Computed values

1. orthorhombic hafnium disilicide (space group Cmcm, #63), C49 structure, axes c < a < b, in tension along [010], other stresses relaxed: r²SCAN stiffness of the softest long-wavelength acoustic wave (at 17.5% tensile strain) 22.3 GPa
2. tetragonal ruthenium(IV) oxide (space group P4$_{2}$/mnm, #136), one S atom captured by the Ru monovacancy, S next to 3 O: RPBE on rescaled r2SCAN geometries (remark: not checked against measurements; run without spin, though r2SCAN would give the crystal moments) binding energy of interstitial S to the vacancy (positive if they attract, without zero-point energy) 3.66 eV, binding energy of interstitial S to the vacancy (positive if they attract, with zero-point energy from r2SCAN) 3.69 eV
3. zinc oxide, silver replacing zinc adjacent to an oxygen monovacancy, charge 0, spin 1/2, about Cs symmetry, nucleus: O with 4 Zn at 1.95 to 1.99 Å, 3.49 Å from the atom with the most spin, mean of 2 alike: r2SCAN on HSE06 geometries (remark: this charge is never the stable one) quadrupole coupling eQVzz/h of ¹⁷O -0.65 MHz, net spin on the atom (in its Voronoi cell) 0.032 electrons
4. aluminum nitride, carbon replacing nitrogen adjacent to titanium replacing aluminum, charge -1, spin 1/2, about Cs symmetry, nucleus: Al with 3 N at 1.91 to 1.92 Å and 1 C at 1.92 Å, 3.0 Å from the atom with the most spin: HSE06 (remark: the isotropic part lacks core polarization) isotropic ²⁷Al hyperfine coupling a -4.56 MHz, axial ²⁷Al hyperfine coupling b (A∥ = a + 2b) 0.63 MHz
5. cubic Al1 As8 Ga7 (space group F$\bar{4}$3m, #216), copper replacing gallium, an ordered alloy, on the 4a site with 4 As neighbours at a mean 2.46 Å: DD-RSH-CAM (remark: this charge state isn't settled) distance from the Cu atom to its nearest neighbour, As (charge +1) 2.35 Å, displacement of the Cu atom from the lattice site (charge +1) 0.01 Å, distance from the Cu atom to its nearest neighbour, As (charge -1) 2.42 Å, displacement of the Cu atom from the lattice site (charge -1) 0.03 Å, distance from the Cu atom to its nearest neighbour, As (charge -2) 2.37 Å, displacement of the Cu atom from the lattice site (charge -2) 0.02 Å
6. chlorine substituting for silicon at the coincidence interface of B20-structure CoSi(001) with ruthenium (0001), substituting on the most compressed Si site, one solute atom per 0.96 nm², matched at 5:15 surface cells, rotated by 11.6°, Ru strained by 2.5% and -1.4%: r²SCAN (remark: not checked against measurements; an idealized interface, with no sites tried inside the Ru; r2SCAN probably overstates its magnetism; may not be fully relaxed; the host has moments that may be an artifact; the interface was relaxed in a higher electronic state) segregation energy from a substitutional site in bulk CoSi (negative if bound) -0.34 eV
7. Ge (Fd-3m) with V on 1.56% of the Ge sites (6.8×10²⁰ cm⁻³), periodic array of neutral dopants, at the undoped r2SCAN lattice, no spin-orbit coupling, conduction band edge taken at L: HSE06 on r2SCAN geometries (remark: not checked against measurements; unreliable, as the coarse k-mesh may polarize the carriers falsely) spin splitting of the valence band edge (minority minus majority) 0.195 eV, spin splitting of the conduction band edge (minority minus majority) 0.011 eV
8. third transition state in the aqueous cleavage of the Si-N bond of Si(NHSiH3)(OH)2-NHSiH3 (a cluster model of silicon nitride) by HO2⁻ (keeping its O-O bond), 3 further explicit waters, etchant at 1 mol/L, associative path; at this point: Si-N breaks: B3LYP-D4/C-PCM Si-N distance (bond to the leaving group) 2.450 Å, magnitude of the imaginary frequency 140 cm-1